crystal, space group, functional, remark, mixing energy relative to SmN and LaN in the Fm-3m structure [meV atom⁻¹]
La3SmN4, Pm-3m, MACE-MPA-0 (machine-learned potential), doubtful: the cell and its end members may not have kept one structure, 21.17
LaSm3N4, "Pm-3m, No. 221", MACE-MPA-0 (machine-learned potential), doubtful: the cell and its end members may not have kept one structure, 25.24